Simulation summary

Within DFT (PBE), NaLiCu₂O₄ (P-1) is found to have a volume per atom of 11 Å3/atom.
Measurements on Ta (Im-3m) find a Poisson's ratio of 0.34 (polycrystal, annealed, commercial purity), a longitudinal speed of sound of 4.1 km/s (polycrystal, 293 K), a transverse speed of sound of 2040 m/s (polycrystal) and a Debye temperature of 230 K (bcc, calorimetric). Ta (Im-3m) was studied in DFT (PBEsol), where its Poisson's ratio from the Hill-averaged bulk and shear moduli equals 0.357, its polycrystalline longitudinal sound velocity equals 4.169 km/s, its transverse acoustic velocity vT in polycrystalline form equals 1.966 km/s and its Debye temperature from elastic wave velocities equals 253.0 K.